Computed values

1. zinc-blende Ge0.5Si0.5, chromium atom occupying a germanium lattice site (Cr_Ge), chemically ordered model, uncharged defect, 2 unpaired e⁻: r2SCAN Cr–Si distance to the 4 nearest Si neighbors 2.42 Å, harmonic chromium–silicon stretch constant for the 4 closest silicon atoms 7.2 eV/Å²